| Compound | Space group | Theory | Computed widest gap near the Fermi level [eV] | Computed gap between filled and empty levels [eV] |
|---|---|---|---|---|
| ordered Ge0.125Si0.875 | #115 | DD-RSH-CAM | 1.050 | 1.050 |
| HK2S4SbZn | #2 | PBEsol | 2.656 | 2.656 |